First-principles data

compound, system, theory, remark, pre-reaction complex (PRC) formation energy from the free gas molecule and the empty glass host [eV]
organosilicate glass (SiCOH) with CH3/Si = 1/3 (Si30C10O55H30 model), "reaction Si-CH3 + H2O → Si-OH + CH4 of one molecule with one Si-CH3 bond, at one 1.83 Å bond picked for a low product, with the attacked Si bonded to 3 O and 1 C, and the leaving C to 3 H and 1 Si at angles of 109°, 112° and 113° to the bond", r2SCAN on r2SCAN+rVV10 geometries, not checked against measurements; the glass is a bond-switching model, 0.11